Calculated properties

1. ordered MoS1.5Se0.5 (No. 156), neutral Mo-on-S antisite (Mo_S) (site 3 of 3), 24-atom host supercell: r²SCAN calculated ε(lowest unoccupied) − ε(highest occupied) 0.079 eV